First-principles data

We ran r²SCAN+rVV10 on MoCl5 adsorbed on a full inhibitor layer of methanethiol (bound by MeSH → CH3S* + ½ H2; 8.1 per nm²), less one molecule per cell, on pristine W(110) (simulation cell cross-section 1.48 nm²) (remark: the adsorbed precursor is ionized, so this holds only at about one per cell; the reference layer relaxed to a lower form) and found that its shortest Cl–H distance between the molecule and an inhibitor (Cl in the molecule, H in the inhibitor) is 2.60 Å, its z-position of the precursor Mo relative to the top heavy atom of the undisturbed layer is 3.2 Å and its net Bader charge on the adsorbed molecule is -0.90 e.